We ran r2SCAN+U on MnNiZnO₄ (Imma) and found that its net magnetic moment is 0.14 μB/atom. Experimentally, MnNiZnO4 (spinel, Fd-3m) has a saturation moment per atom of 0.124 μB.
We ran r2SCAN on Dy₃S₂ (R-3m) (remark: 4f moments left out) and found that its net magnetic moment is 0.22 μB/atom.
When YCaSi₂ (Amm2) is calculated with r2SCAN, the net magnetic moment is 0.00 μB/atom.
We ran r2SCAN+rVV10 on Bi2TeBr (R-3m) and found that its net magnetic moment is 0.00 μB/atom.
When CuNi₂La₂ (Immm) is calculated with r2SCAN+rVV10, the net magnetic moment is 0.00 μB/atom.
When Co₇Mn₉ (Pm-3m) is calculated with r2SCAN, the net magnetic moment is 1.89 μB/atom.
When Cu₃Rh₂ (R-3m) is calculated with r2SCAN, the net magnetic moment is 0.00 μB/atom.
When Cu₂AgSbTe₄ (I-42m) is calculated with r2SCAN+rVV10, the net magnetic moment is 0.00 μB/atom.
When Ba₃SiO₅ (I4/mcm) is calculated with r2SCAN0, the net magnetic moment is 0.00 μB/atom.
We ran r2SCAN+rVV10 on NaZr₂P₃O₁₂ (R-3c) and found that its net magnetic moment is 0.00 μB/atom.
We ran r2SCAN+rVV10 on Bi₄Ba₃ (Fdd2) and found that its net magnetic moment is 0.00 μB/atom.
When PbLa₃C (Pm-3m) is calculated with r2SCAN+rVV10, the net magnetic moment is 0.00 μB/atom.